HSE06 run on Ba4Ta2O9 (space group #15) (remark: without LO-TO splitting) finished: highest phonon wavenumber at q = 0 (without LO–TO splitting) = 833 cm⁻¹
r2SCAN, with HSE06's ε∞ run on Cu2MnSiS4 (space group #82) finished: highest Γ-point phonon frequency including LO–TO splitting = 523 cm⁻¹
Boltzmann equation in r2SCAN, with In's mass set to 27 run on In3AlO6 (space group R3), temperature: 300, mass of: In, mass: 27.0 finished: relative coherence contribution to the lattice thermal conductivity at 300 K (BTE, r2SCAN, one element's mass changed) = 3.88 %, 4-phonon to total scattering rate ratio τ_4ph⁻¹/τ_tot⁻¹ for heat-carrying modes with one element's mass rescaled (phonon BTE, r2SCAN, 300 K) = 3.1 %, phonon MFP at 50% κ_L accumulation at 300 K from the r2SCAN BTE with the atomic mass of one element modified = 43.9 nm, BTE-calculated LTC along the a axis at 300 K using r2SCAN with one element assigned a different mass = 15.03 W/m-K, phonon thermal conductivity along the b axis at T = 300 K from r²SCAN Boltzmann transport calculations with the mass of one atomic species modified = 15.03 W/m-K, c-axis lattice thermal conductivity at 300 K from the Boltzmann transport equation in r2SCAN with the atomic mass of one element altered = 13.50 W/m-K
r2SCAN run on BaCdO2 (space group #62) finished: magnetization M = 0.00 Bohr magnetons per atom
Boltzmann equation in the hybrid HSE06 run on SrCrF4 (space group #140) (remark: without scattering by spins) finished: κ_ph anisotropy ratio (max/min, 300 K, HSE06-BTE) = 1.13, lowest directional lattice thermal conductivity at 300 K from the Boltzmann transport equation with HSE06 = 3.46 W/m-K, directionally averaged HSE06 κ_L at 300 K = 3.6 W/m-K
r2SCAN run on ZnIn2SnP4 (space group #82) finished: high-frequency dielectric constant ε_∞ (r2SCAN) = 10.11
r2SCAN run on Li3Ho5S8 (space group #166) finished: density ρ = 5.71 g/cc, signed distance to the hull of all other phases (positive above) = 6 meV per atom, electronic DOS g(E_F) = 0.20 per eV per atom
Meep, on r2SCAN+U with the gap of HSE06 run on V3O6(AsO4) (space group P-4m2) finished: wire-grid polarizer extinction ratio at 365 nm = 0.9 dB, 365 nm transmittance as a wire-grid polarizer = 95 %